{"compound": "a-SiO2 (4.1 OH/nm²)", "system": "WF6 adsorbed on a full inhibitor layer of bis(dimethylamino)dimethylsilane (bound by SiMe2(NMe2)2 + H* → SiC4H12N* + C2H7N; 2.1 per nm²), 1.45 nm² cell, gas at 10 Pa", "method": "transition-state theory on rev-vdW-DF2//r2SCAN+rVV10", "remark": "not checked against measurements; one patch of a glass that a learned potential made; the slab has a lower form; with estimated vibrations", "log10(equilibrium coverage) of the molecularly adsorbed species at 400 °C, as a fraction of sites and with reactions neglected": -9.8}